Simulation summary

Within G₀W₀@r2SCAN, before the exciton, MgCd3Te4 (space group P-43m) is found to have a calculated G0W0 band gap without excitonic effects of 2.32 eV. Rb3K(BF4)4 (space group P2_1/m) was studied in G₀W₀@r2SCAN, before the exciton, where its calculated G0W0 band gap without excitonic effects equals 13.47 eV.